DFT results

With HSE03, we obtain for La₄As₃N (Pm3̄m, cubic) a calculated E_gap of 0.00 eV.
Calculations on a sheet of WSeS (C2/m) (2 layers) with r2SCAN+D3(BJ) yield an average nearest-neighbor distance ⟨dNN⟩ of 2.443 Å, a thickness between the outermost atoms of 9.859 Å and an average layer spacing d_avg of 6.431 Å.